Formula, Symmetry, System, Method, Remark, Result, experiment
Ni8Cu3Ga4Sn2Ge2, Pm, -, r²SCAN, -, net magnetization 0.00 μB per atom, -
Li₁₂OsMo₅O₂₄ (lithium osmium molybdenum oxide), P1, -, HSE06, -, atomic volume 13.4 Å³/atom, -
Zr₄PbO₂ (zirconium lead oxide), P6₃/mmc, (101̄0) facet, r²SCAN, -, surface energy per unit area 1.31 J m⁻², -
Fe₂VO₄(AsO₄), Pmmn, -, r²SCAN+U, -, B0 97 GPa, -
AgCu₂TaTe₂Se₂, Cmm2, -, "an optimally tuned hybrid (PBE-based, with a spin-orbit correction)", -, calculated Eg^dir − Eg (optimally tuned hybrid) 0.73 eV, -
L21 Ni₂FeAl, -, -, r²SCAN, -, maximum magnetic moment on an individual atom 3.09 Bohr magnetons; magnetic polarization J 0.94 T; spin polarization ratio at the Fermi energy (absolute value) 63 %; magnetic energy difference ΔE = E_other − EFM (lowest-energy other order) 16 meV per magnetic atom, -
Nb4S9, R3m, (0001) surface, r²SCAN+rVV10, -, surface energy per unit area 0.11 J m⁻², -
Na₂Pt(OH)₆ (sodium hexahydroxyplatinate), P3̄, -, r²SCAN+rVV10, -, net magnetization 0.00 μB per atom, -
Cm3NbO7, C2221, -, r²SCAN, -, O₂ evolution overvoltage 0.53 V; reaction Gibbs energy ΔG of the OH-to-O step 1.76 eV; ΔG_OH* 0.64 eV; absolute deviation of ΔG_O − ΔG_OH from 1.6 eV 0.16 eV, -
CuIr24O52, C2/m, -, r²SCAN, -, formation enthalpy -0.87 eV/atom, -
K2BaV2(PO4)4, P-1, -, r²SCAN+U, -, formation enthalpy -2.66 eV/atom, -
Ni5Ga2C, Cmm2, -, r²SCAN, -, ρ 8.51 g cm⁻³; energy relative to competing phases 106 meV per atom; atomization energy per atom 4.73 eV/atom; electronic DOS g(EF) 0.55 per eV per atom, -
Fe2Pt, P2/m, -, r²SCAN, -, atomic volume 13.4 Å³/atom, -
SrNdGaO4, Pnma, -, r²SCAN, -, B0 115 GPa, -
orthorhombic SiSe2, Ibam, -, HSE06, -, calculated electronic band gap 2.63 eV, SiSe2 (phase not stated): band gap = 2.4 eV
Ti-Mo-Co-Al compound Ti₂Mo₄CoAl, R3̄m, -, r²SCAN, -, maximum magnetic moment on an individual atom 1.56 Bohr magnetons; magnetic polarization J 0.00 T; spin polarization ratio at the Fermi energy (absolute value) 0.00 %; magnetic energy difference ΔE = E_other − EFM (lowest-energy other order) -4 meV per magnetic atom, -
W-Mo compound WMo₁₄, I4/m, -, r²SCAN, -, atomic volume 15.7 Å³/atom, -
SrTa₂O₆ (strontium metatantalate), R32, (112̄3) facet, r²SCAN, perhaps lowered by a distortion, surface energy per unit area 1.10 J m⁻², -
Pb₄La₂O₇ (lead lanthanum oxide), C2/m, -, HSE06, -, calculated electronic band gap 2.84 eV, -
VO(AsO₄) (vanadyl arsenate), P1̄, -, r²SCAN+rVV10, -, energy relative to competing phases -18 meV per atom, -
Zn₄Be₃Si₃O₁₃, P4̄3n, -, r²SCAN, -, atomic volume 10.8 Å³/atom, -
SrZrSe3, Pnma, -, r²SCAN, -, net magnetization 0.00 μB per atom, -
GeSi2C3, Cmc21, interstitial H, "r²SCAN+rVV10, against HSE06's band edges", -, "EC − ED 1.52 eV; EA − EV 1.72 eV; trap depth of the deepest defect level, relative to the nearest band edge 1.52 eV; formation energy of H_i⁺ at the VBM 1.45 eV", -
Al₄Mo₂O₉ (aluminum molybdenum oxide), P3̄c1, -, r²SCAN, -, maximum magnetic moment on an individual atom 0.95 Bohr magnetons; magnetic polarization J 0.00 T; magnetic energy difference ΔE = E_other − EFM (lowest-energy other order) -66 meV per magnetic atom, -